First-principles data

LDA predicts that Fe3GeZr2 (P6_3/mmc) (-2.4% (0001) biaxial strain) has an out-of-plane strain ε⊥ for the (0001) orientation of 2.110 %.
r2SCAN predicts that ordered Ge0.75Si1.25C (Pm) (+2.4% (100) biaxial strain) has a density of states within about 0.4 eV of the Fermi energy of 0.148 states/eV per atom and a direction-averaged in-plane stress σip (positive for tension) of 4.425 GPa.
PBEsol predicts that BaCuGaP2 (I-4m2) (remark: doubtful) has a density of states within about 0.2 eV of the Fermi energy of 0.116 states/eV per atom.
PBE gives AgKTe (P4/nmm) an atomic volume of 31 A^3/atom.
HSE06 gives BrClInK (P4mm) a calculated Eg (direct) of 3.713 eV.
GFN1-xTB (tight binding) gives HfSi3C4 (R3m) (remark: doubtful) an average electron effective mass of 2.74 m_e.
PBEsol gives Sc2GeSiO7 (C2/m) (C2/m order with 0% unlike pairs) a heat of formation of -3.0 eV/atom.
SevenNet-0 (machine-learned potential) gives AlLaSi (I4_1md) (-2.4% (001) biaxial strain) an elastic strain energy of 8.965 meV/atom and a direction-averaged in-plane stress σip (positive for tension) of -2.616 GPa.
PBEsol predicts that CO6Si2 (C222) (at a pressure of 2 GPa) has an average electron effective mass of 0.55 m_e.
PW91 gives L11 PtCu (R-3m) an atomic volume of 14 A^3/atom.
WC gives CHf2N2Ti (P-3m1) a density of states within about 0.2 eV of the Fermi energy of 0.334 states/eV per atom.
PBEsol gives Ru9Ta2W (P4/mmm) (+1% (001) biaxial strain) a calculated energy gap of 0.0 eV.
PET-MAD-S 1.6 (machine-learned potential) gives rock-salt CV (Fm-3m) (remark: without LO-TO splitting) an ω_max(Γ) of 509 1/cm.
PBE gives gahnite (Al2O4Zn) (-1.6% (001) biaxial strain) an elastic strain energy of 4.456 meV/atom and a direction-averaged in-plane stress σip (positive for tension) of -4.422 GPa.
PBE predicts that Co3Ir2 (Immm) ((001) biaxial strain, ε∥ = -2.25%, ε⊥ = 0) has a density of states within about 0.2 eV of the Fermi energy of 1.257 states/eV per atom, a degree of spin polarisation around EF of -23.86 %, a largest single-site spin moment (m_max) of 1.557 μB, an elastic strain energy of 24.97 meV/atom and a direction-averaged in-plane stress σip (positive for tension) of -14.88 GPa.
PBEsol predicts that BiFe2O6Ti (R3) (uniaxial [0001] strain of -0.75%) (remark: not the ground state) has a mean lateral strain ε_lat of 0.203 %.